near-interfacial V_Ge center in a GeO2-on-Ge(001) stack, 0.1 Å into the amorphous GeO2 from interface 2, at a site bonded to 1 Ge + 3 O by HSE06 hybrid DFT (remark: one site in one model; one charge is only metastable; includes a wider rearrangement of the stack; the carrier is trapped on other atoms nearby; not converged with the cell's size; this method missed its lab check) -> defect level (+2/+1) above EV of germanium -0.22 eV, depth of the (+2/+1) transition level below the Ge conduction band edge 0.89 eV, (+2/+1) charge transition level above the a-GeO2 VBM 2.95 eV, Ec − E(+2/+1), amorphous GeO2 2.24 eV, defect level (+1/0) above EV of germanium -0.86 eV, depth of the (+1/0) transition level below the Ge conduction band edge 1.52 eV
near-interface Ge vacancy in pseudomorphic Ge on Si(001), 5.1 Å into the Ge from interface 1, at a site bonded to 4 Ge by TASK (remark: one site in one model; the same calculation in HSE06 missed its lab check) -> defect level (-1/-2) above EV of germanium 0.24 eV
near-interfacial V_Ge center in a HfO2-on-Ge(001) stack, 0.5 Å into the Ge from interface 1, the upper (001) face of Ge against HfO2, at a site bonded to 2 Ge + 2 O by r2SCAN meta-GGA (remark: one site in one model; includes a wider rearrangement of the stack; the same calculation in HSE06 missed its lab check) -> defect level (0/-1) above EV of germanium 0.20 eV
near-interfacial V_Ge center in an Al2O3-on-Ge(001) stack, 3.3 Å into the Ge from interface 1, the upper (001) face of Ge against Al2O3, at a site bonded to 4 Ge by TASK (remark: one site in one model; one charge is only metastable; includes a wider rearrangement of the stack; its rebonding leaves an atom further out short of a bond; not converged with the cell's size; the same calculation in HSE06 missed its lab check) -> defect level (+1/0) above EV of germanium -0.44 eV